{"compound": "ordered Mg0.25Zn1.75Rh", "space_group": "P-1, No. 2", "method": "r²SCAN", "average Bader volume of Mg [Å³]": 5.4, "average Bader volume of Rh [Å³]": 18.2, "average Bader volume of Zn [Å³]": 12.8}
{"compound": "sodium trifluoroberyllate", "space_group": "C2/c, No. 15", "method": "r²SCAN", "average Bader volume of Na [Å³]": 8.1, "average Bader volume of Be [Å³]": 1.3, "average Bader volume of F [Å³]": 15.3}
{"compound": "Tb2O3", "space_group": "P-3m1", "method": "r²SCAN", "average Bader volume of Tb [Å³]": 13.9, "average Bader volume of O [Å³]": 13.6}
{"compound": "Lu2NBr3", "space_group": "C2/m", "method": "r2SCAN+rVV10", "average Bader volume of Lu [Å³]": 13.8, "average Bader volume of N [Å³]": 16.7, "average Bader volume of Br [Å³]": 33.7}
{"compound": "LiZrCoSn intermetallic", "space_group": "F-43m, No. 216", "method": "r²SCAN", "average Bader volume of Li [Å³]": 3.1, "average Bader volume of Zr [Å³]": 15.6, "average Bader volume of Co [Å³]": 18.0, "average Bader volume of Sn [Å³]": 24.7}
{"compound": "barium gold telluride BaAu2Te2", "space_group": "I41/amd, No. 141", "method": "r2SCAN+rVV10", "average Bader volume of Ba [Å³]": 28.8, "average Bader volume of Au [Å³]": 32.9, "average Bader volume of Te [Å³]": 38.9}
{"compound": "thallium indium protactinium chloride TlInPaCl6", "space_group": "P-31c, No. 163", "method": "r2SCAN+rVV10", "average Bader volume of Tl [Å³]": 33.3, "average Bader volume of In [Å³]": 32.5, "average Bader volume of Pa [Å³]": 19.7, "average Bader volume of Cl [Å³]": 34.9}
{"compound": "potassium vanadium sulfide KV5S8", "space_group": "Cm, No. 8", "method": "r²SCAN", "average Bader volume of K [Å³]": 20.0, "average Bader volume of V [Å³]": 9.5, "average Bader volume of S [Å³]": 23.6}
{"compound": "erbium iridium boride ErIr3B2", "space_group": "P6/mmm, No. 191", "method": "r²SCAN", "average Bader volume of Er [Å³]": 14.0, "average Bader volume of Ir [Å³]": 17.2, "average Bader volume of B [Å³]": 6.9}
{"compound": "Nb3Mn4Al intermetallic", "space_group": "P4/mmm, No. 123", "method": "r²SCAN", "average Bader volume of Nb [Å³]": 15.1, "average Bader volume of Mn [Å³]": 14.8, "average Bader volume of Al [Å³]": 13.4}
{"compound": "platinum bismuth sulfide Pt3Bi2S2", "space_group": "I213, No. 199", "method": "r²SCAN", "average Bader volume of Pt [Å³]": 21.1, "average Bader volume of Bi [Å³]": 23.9, "average Bader volume of S [Å³]": 21.1}
{"compound": "Fe2Rh9Ir", "space_group": "P4/mmm", "method": "r²SCAN", "average Bader volume of Fe [Å³]": 10.0, "average Bader volume of Rh [Å³]": 14.2, "average Bader volume of Ir [Å³]": 15.1}
{"compound": "barium nickel phosphide BaNi5P3", "space_group": "Cmcm, No. 63", "method": "r²SCAN", "average Bader volume of Ba [Å³]": 22.0, "average Bader volume of Ni [Å³]": 11.3, "average Bader volume of P [Å³]": 15.7}
{"compound": "Li2AlB5O10", "space_group": "P21/c", "method": "r²SCAN", "average Bader volume of Li [Å³]": 3.3, "average Bader volume of Al [Å³]": 3.6, "average Bader volume of B [Å³]": 1.5, "average Bader volume of O [Å³]": 16.8}
{"compound": "Nd(NO3)3·6H2O", "space_group": "P-1, No. 2", "method": "r2SCAN+rVV10", "average Bader volume of N [Å³]": 5.7, "average Bader volume of H [Å³]": 1.8, "average Bader volume of Nd [Å³]": 15.5, "average Bader volume of O [Å³]": 16.0}
{"compound": "nickel(II) fluoride", "space_group": "Pbcn, No. 60", "method": "r2SCAN+U", "average Bader volume of Ni [Å³]": 8.7, "average Bader volume of F [Å³]": 12.1}